Computed values

We ran GW (G₀W₀@PBE) on HfSnS4 [P-3m1] and found that its calculated band-gap energy is 1.8 eV.

We ran DFT (PBEsol) on a 2D form of HfSnSe10 and found that its DOS within ~0.2 eV of EF is 0.149 states/eV per atom.